DFT results

reaction MoH2(EtCp)2* → MoH2(EtCp)* + (EtCp)* on Mo(110) precovered with 1.7 (EtCp) per nm², slab area 1.75 × 10⁻¹⁴ cm² per cell | r²SCAN+rVV10//rev-vdW-DF2 (remark: the same calculation in rev-vdW-DF2 missed its lab check on clean surfaces' barriers; only an estimate, as no saddle converged) | transition-state energy referenced to the vapor-phase reactant -3.68 eV | ΔEa,app (covered − clean), with gas-phase reference states 1.16 eV